First-principles data

EtOH adsorbed on hydroxylated α-Al2O3(1-102), with 4.1 terminal OH and 4.1 bridging OH per nm², non-dissociative adsorption, θ = 0.82 nm⁻² by RPBE-D3//r2SCAN+rVV10 (remark: not checked against measurements) => adsorption energy (negative if bound) -1.58 eV
α-cristobalite SiO2(101) with 4.9 single silanols per nm², band of the Si-O stretch of O bonded to Ru and Si (one mode per cell) at the reacting site after the step O-H* + RuCp2 → O-Ru(C5H5)* + CpH, 1.6 nm² cell by r2SCAN+rVV10 (remark: not checked against measurements; the product may have lower forms) => infrared intensity (per cell, field normal to the surface) 240 km/mol
gaseous MoCpCl(CO)3, name: tricarbonylchloro(cyclopentadienyl)molybdenum by G0W0@ωB97X-D3(BJ)//ωB97X-D3(BJ) (remark: not checked against measurements) => binding energy of occupied level 25 (counted from the highest, with levels of like energy grouped) 34.7 eV
amorphous ZnSnO3, reaction Zn-O + H2O → Zn-OH + H-O of one molecule with one Zn-O bond, at one 2 Å bond picked for a low transition state, with the attacked Zn bonded to 4 O, and the leaving O to 2 Zn and 1 Sn at angles of 97° and 125° to the bond, with the molecule beside it, before it reacts by r2SCAN+rVV10 (remark: a learned potential made the glass; other bonds change too) => distance from the attacked Zn to the leaving O 1.98 Å, distance from the attacked Zn to the molecule's O 3.04 Å, distance from the molecule's O to the transferred H 1.01 Å, distance from the leaving O to the transferred H 3.49 Å
hydroxylated monoclinic HfO2(001) slab carrying 7.6 bridging OH groups per square nanometer, band of the antisymmetric Hf-O stretch of OH bonded to two Hf (mixed with the bend of OH bonded to two Hf; symmetric Hf-O stretch of OH bonded to two Hf; 3 modes per cell) at the reacting site before the step O-H* + MoO2Cl2 → O-MoO2Cl* + HCl, cell area 1.1 nm² by DFT (PBEsol) (remark: such values missed their lab check in r2SCAN+rVV10; less sure, as it couples to atoms that were held) => harmonic wavenumber (intensity-weighted mean) 501 cm-1
amorphous indium-zinc oxide (2:1 In:Zn), O atom (neighbours In at 2.01 Å (which has 5 O), In at 2.08 Å (5 O), In at 2.13 Å (6 O); 3.47 Å from the defect) at an O vacancy holding one H (charge +1; as H on metal; the missing O was bonded to 2 In and 1 Zn; nearest metals Zn at 1.8 Å, In at 2.1 Å, In at 2.6 Å, In at 3.7 Å and Zn at 3.8 Å) by LAK ΔSCF on r2SCAN geometries (remark: not checked against measurements; a learned potential made the glass; includes a lasting rearrangement of the glass; without the cell's charged background, about 0.2 eV higher per unit of positive charge) => core-level O 1s binding-energy shift (relative to its element's mean in the defect-free film) 0.03 eV
tungsten (110) after deposition of 14.2 O per nm² onto the bare surface, one impact of a neutral 15 eV Ar atom, normal incidence, trajectory passing 1.43 Å from an O atom 1.2 Å above the top and 1.75 Å from an O atom 1.2 Å above the top, slab at 0 K, depth measured down from the host's highest atom, negative above it by r2SCAN molecular dynamics (remark: one trajectory, not a mean) => kinetic energy of the projectile (at 1.3 fs) 15.03 eV, kinetic energy of the projectile (at 8.9 fs) 14.89 eV, kinetic energy of the projectile (at 16.6 fs) 13.67 eV, kinetic energy of the projectile (at 26.2 fs) 8.18 eV, kinetic energy of the projectile (at 43.8 fs) 0.17 eV, kinetic energy of the projectile (at 45.7 fs) 0.22 eV
molybdenum disilicide in I4/mmm, tetragonal, Mg interstitial migration by optB86b-vdW on r2SCAN geometries (remark: not checked against measurements; may not be converged with the cell's size) => solution energy at the highest saddle (against bulk Mg) 7.42 eV
a regular As-As bond near the interface of Al2O3 on As-terminated GaAs(001), 1.0 Å into the GaAs from interface 1, the upper As-terminated (001) face of GaAs against Al2O3, total charge 0, reaction: among the atoms of As-As + HF, a step that breaks As-H and forms As-H by HISS (remark: one path at one site in one model; a more direct path may be much lower; not checked against measurements) => forward barrier 1.89 eV, reverse barrier 1.29 eV
product complex of the gas-phase silylation Pt(acac)2 + SiH2Cl2 → Pt(SiHCl2)(acac) + Hacac, singlet; Hacac: acetylacetone (enol), acac: acetylacetonate by ωB97X-D3(BJ) => Pt-O distance (bond that the reaction breaks) 2.02 Å, Pt-O Mayer bond order (bond that the reaction breaks) 0.50, H-Si distance (bond that the reaction breaks) 3.15 Å, H-Si Mayer bond order (bond that the reaction breaks) 0.00, Pt-Si distance (bond that the reaction forms) 2.26 Å, Pt-Si Mayer bond order (bond that the reaction forms) 1.10
transgranular (lattice) diffusion of Mg in fcc Al by DFT (r2SCAN) (remark: this method missed its lab check) => energy of the substitutional Mg above the most stable state of Mg there 0.00 eV, energy of the pair of substitutional Mg and a vacancy on Al sites above the most stable state of Mg there 0.72 eV
Ga-doped Pbcn Hf0.75Zr0.25O2 (12.5 cat.% Ga) with compensating O vacancies on 3.12% of O sites, fully relaxed Hf21Zr7Ga4O62 supercell, one special quasi-random structure by DFT (PBEsol) (remark: not checked against measurements) => energy relative to the polar Pca21 phase 60.8 meV per formula unit
amorphous In-Ga-Zn-O (In:Ga:Zn = 1:3:2), O atom (bonded to 1 In and 2 Ga at 1.86 to 2.24 Å), pristine, quenched model 8 by r2SCAN with semicore states (remark: such values missed their lab check; a learned potential made the glass) => quadrupole coupling C_Q of ¹⁷O 3.69 MHz
solid Mn(hfac)2(C3H6O)2 (C3H6O has SMILES CC(C)=O), molecular crystal, space group Cc, an ordered model of a disordered crystal by rev-vdW-DF2 (remark: this method missed its lab check on differences between like compounds; melting and decomposition are ignored; this method overstates metal-organics' vapor pressures, on average over tenfold; a very soft mode may overstate the entropy and pressure; this functional's sublimation energies depend on the pseudopotentials) => log10 of the vapor pressure in Pa (25 °C) -4.0, log10 of the vapor pressure in Pa (75 °C) -0.3, log10 of the vapor pressure in Pa (125 °C) 2.5, log10 of the vapor pressure in Pa (175 °C) 4.6, sublimation temperature at a vapor pressure of 1 Torr 391 K
A-type lanthana, Sr substitutional on La adjacent to a Zr substitutional on La, charge 0, atom: Zr with 5 O at 2.04 to 2.20 Å, part of the defect by PBEsol ΔSCF on r2SCAN geometries (remark: such values missed their lab check, which had only other elements) => core-level Zr 3d binding-energy shift (relative to Zr on La's site at charge +1) -0.23 eV
Co(iPr-amd)2 adsorbed on Si-terminated CoSi2(111) precovered with 6.1 Co per nm², 1.49 nm² cell, iPr-amd: N,N'-diisopropylacetamidinate by optB88-vdW//rev-vdW-DF2 (remark: the same calculation in rev-vdW-DF2 missed its lab check on clean surfaces; the program warned about an electronic state) => adsorption energy (negative if bound) -4.06 eV
amorphous In-Ga-Zn-O (In:Ga:Zn = 1:3:6), 84 O atoms, pristine, quenched model 5 by LAK on r2SCAN geometries (remark: such values missed their lab check; a learned potential made the glass) => mean size of the quadrupole coupling C_Q of ¹⁷O (over all) 3.18 MHz, mean size of the quadrupole coupling C_Q of ¹⁷O (over the 32 bonded to 3 metals) 4.32 MHz, mean size of the quadrupole coupling C_Q of ¹⁷O (over the 51 bonded to 4 metals) 2.50 MHz
zircon-type ZrSiO4, Ce substitutional on Si, growth conditions chosen to minimise the dopant's formation energy, chemical potentials of -8.97 eV (Ce) and -7.11 eV (Si) referenced to the elements by r2SCAN with HSE06 band edges (remark: not converged with the cell's size; not checked against measurements) => formation energy with Fermi level at valence band top (charge +2) 2.17 eV, formation energy with Fermi level at valence band top (charge 0) 4.37 eV, formation energy with Fermi level at valence band top (charge -1) 9.13 eV, formation energy with Fermi level in mid gap 4.37 eV
monoclinic zirconium dioxide, Mg substitutional on Zr adjacent to H at an interstitial site, charge 0, spin 1/2, about C1 symmetry, nucleus: O with 1 Mg at 2.12 Å and 3 Zr at 2.15 to 2.26 Å, 2.61 Å from the atom with the most spin by DD-PBE0 on HSE06 geometries (remark: this charge is never the stable one) => isotropic ¹⁷O hyperfine coupling a -4.60 MHz, axial ¹⁷O hyperfine coupling b (A∥ = a + 2b) -5.38 MHz, net spin on the atom (in its Voronoi cell) 0.029 electrons
added oxygen atom in amorphous Ru50Zr50, in one cell, at the most stable site, with nearby atoms Zr 2.18, Zr 2.18, Zr 2.22, Ru 2.23, Zr 2.33, Zr 2.60 Å away by DFT (r2SCAN) (remark: a learned potential made the glass) => vibrational frequency of O in the fixed host (lowest of three modes) 274 cm⁻¹, vibrational frequency of O in the fixed host (middle of three modes) 377 cm⁻¹, vibrational frequency of O in the fixed host (highest of three modes) 432 cm⁻¹
cubic indium(III) oxide, N substitutional on O, μ_tot(q = +2) = 1 μB, μ_tot(q = +1) = 0 μB by DD-r2SCAN (remark: one charge is never the lowest (negative U); the host also self-traps holes; such barriers missed their lab check, and real ones can be far lower) => classical capture barrier from the configuration-coordinate curves (hole capture at charge +1) 0.16 eV, Marcus capture barrier (hole capture at charge +1) 0.09 eV
an N vacancy near the interface of Si3N4 on GaN(1-100), 5.2 Å into the amorphous Si3N4 from interface 2, at a site bonded to 3 Si, Fermi level at the VBM of GaN, against N2 molecules by HISS (remark: one site in one model; not checked against measurements) => formation energy (charge +1) -0.54 eV, formation energy (charge 0) 3.40 eV, formation energy (charge -1) 7.81 eV
the gas-phase protolysis WOFI3 + HI → WOI4 + HF by ωB97M-V//ωB97X-D3(BJ) (remark: this method missed its lab check on activation energies) => activation enthalpy at 298 K (from separated reactants, singlet path) 56.2 kJ/mol
inward migration of O at the NiAl(100) surface with Al termination, most weakly bound atom of a 10.6 atoms/nm² O adlayer (7 per cell), the rest remaining adsorbed, from its most stable subsurface site within 2.15 Å of the surface to its most stable site at a depth of 2.15–4.3 Å by rev-vdW-DF2 (remark: not checked against measurements; the layer reconstructs the surface, and other reconstructions may be lower; a whole plane shifted sideways, so it may depend on the slab's size; metastable, as a structure with a displaced host atom lies lower; the saddle leads to a state with a displaced host atom; not the effective barrier, as the route passes a lower minimum that would trap the atom) => energy of the saddle point relative to the starting site (without zero-point energy) 1.57 eV
diamond cubic Si in Fd-3m, Pt on Si's site next to interstitial Li, charge -1, spin 1, about Cs symmetry, nucleus: Si with 1 Pt at 2.33 Å, 3 Si at 2.34 to 2.35 Å and 1 Li at 2.63 Å, 2.33 Å from the atom with the most spin by hybrid DFT (HSE06) (remark: the ground state is unsure; sensitive to the k-mesh; rough, as it's sensitive to the k-mesh; the isotropic part lacks core polarization) => principal ²⁹Si hyperfine value (smallest in size) -1.46 MHz, principal ²⁹Si hyperfine value (middle in size) -2.09 MHz, principal ²⁹Si hyperfine value (largest in size) -18.2 MHz
alpha-quartz germania, C substitutional on O adjacent to an O vacancy, at the global minimum of its migration energy profile by DFT (PBEsol) (remark: a rival form or path lies close; not checked against measurements) => relaxation volume (charge -2, Fermi level at the valence band top) -15.8 Å³, relaxation volume (charge -2, Fermi level at the conduction band bottom) -25.7 Å³
beta-gallium(III) oxide in C2/m, monoclinic, Re substitutional on Ga, charge +3, spin 1/2, on the Ga site with 6 O at a mean 2.00 Å, about Cs symmetry, nucleus: Ga with 4 O at 1.80 to 1.99 Å, 3.44 Å from the atom with the most spin by PBEsol on HSE06 geometries (remark: the isotropic part lacks core polarization) => isotropic ⁶⁹Ga hyperfine coupling a 6.18 MHz, axial ⁶⁹Ga hyperfine coupling b (A∥ = a + 2b) 0.39 MHz
non-defective O atom near the Si4O5N2/Si(001) interface, 0.2 Å into the Si from interface 1, total charge +1, reaction: H in a bond of the channel → H on the interface's O by DFT (r2SCAN) (remark: one path at one site in one model; an end point may not be fully relaxed; more than one step, with one saddle converged; the reactants have a lower arrangement; not checked against measurements) => forward barrier 0.88 eV
hexagonal gallium nitride, In substitutional on Ga adjacent to a Mn substitutional on Ga, charge 0, spin 2, about Cs symmetry, nucleus: Ga with 4 N at 1.93 to 1.96 Å, 3.23 Å from the atom with the most spin, mean of 2 alike by DD-PBE0 on HSE06 geometries => quadrupole coupling eQVzz/h of ⁶⁹Ga -6.74 MHz, net spin on the atom (in its Voronoi cell) 0.011 electrons
a shorted capacitor of wurtzite Zn0.67Mg0.33O (0001) between C-ended TiC(111) electrodes, 8 cation planes thick, ordered alloy with zigzag chains of the rarer cation, rock-salt TiC strained to fit the film, single domain by LDA on r2SCAN+rVV10 geometries (remark: not checked against measurements; the electrode is strained by up to 6.1%; an electrode reconstructed; an interface reacted; a band edge may be pinned at the Fermi level) => out-of-plane electric field in the film (negative if it opposes the polarization) -5.9 MV/cm
titanium carbide in Fm-3m, cubic, Ar interstitial migration, kick-out configuration with Ar in place of C at the energy minimum, taken at the highest saddle for 3D migration, with 3 Ti and 4 C around Ar and host C away from the lattice positions by DFT (r2SCAN) (remark: rough, from a coarse k-mesh) => relaxation volume 31.5 Å³
SiCl4* → SiCl3* + Cl* step on Co/Si-terminated CoSi(100) carrying 0.6 preadsorbed 1,4-diisopropyl-1,4-diazabutadiene (iPr-dad) ligands per nm², 1.56 nm² cell, iPr-dad: 1,4-diisopropyl-1,4-diazabutadiene by harmonic transition-state theory on optB88-vdW//rev-vdW-DF2 (remark: the same calculation in rev-vdW-DF2 missed its lab check on clean surfaces' barriers; any barrier to entering the layer is left out; DFT didn't follow the whole path; may be too fast, as any rise to the separated fragments isn't counted) => log10 of the reaction probability per collision from the gas (300 °C, if the layer doesn't block it) -0.1